First-principles data

Compound	System	Theory	Remark	IP [eV]
ClCrS	2D sheet, parallel bilayer, Cl-on-Cr stacking	rVV10	doubtful	6.4
S2Si	2D sheet	rVV10	-	6.6